- Al [Fm-3m], Ar interstitial (Ar_i), Ar on the Al site with that Al pushed off-site, p(Ar) = 1 bar, provided no compound forms: r²SCAN (remark: not checked against measurements; the small cell strains the interstitial, raising its energy) log₁₀ solubility of Ar (Ar/host atomic ratio) at 100 °C -119.2, log₁₀ solubility of Ar (Ar/host atomic ratio) at 400 °C -68.5, log₁₀ solubility of Ar (Ar/host atomic ratio) at 800 °C -44.9
- Pd [Fm-3m], Ar trapped at a vacancy, vacancies in equilibrium, under 1 bar of Ar, if no compound forms: r²SCAN+rVV10 on rescaled r²SCAN geometries (remark: not checked against measurements; run without spin, though r2SCAN would give the crystal moments) log₁₀ solubility of Ar (Ar/host atomic ratio) at 100 °C -68.3, log₁₀ solubility of Ar (Ar/host atomic ratio) at 400 °C -40.8, log₁₀ solubility of Ar (Ar/host atomic ratio) at 800 °C -28.0
- WN [Pm-3m], Ar interstitial (Ar_i), Ar on the N site with that N pushed off-site, p(Ar) = 1 bar, provided no compound forms: PBEsol on rescaled r²SCAN geometries (remark: not checked against measurements; the lowest interstitial has a host atom off its site, which may take a high barrier to reach; in the undisturbed crystal it would dissolve less, bind to vacancies much more strongly and perhaps move faster; the small cell strains the interstitial, raising its energy) log₁₀ solubility of Ar (Ar/host atomic ratio) at 100 °C -126.7, log₁₀ solubility of Ar (Ar/host atomic ratio) at 400 °C -73.0, log₁₀ solubility of Ar (Ar/host atomic ratio) at 800 °C -48.0
- Ta [Im-3m], Ar interstitial (Ar_i), p(Ar) = 1 bar, compound formation neglected: PBEsol on rescaled r²SCAN geometries (remark: not checked against measurements) log₁₀ solubility of Ar (Ar/host atomic ratio) at 100 °C -121.2, log₁₀ solubility of Ar (Ar/host atomic ratio) at 400 °C -70.1, log₁₀ solubility of Ar (Ar/host atomic ratio) at 800 °C -46.4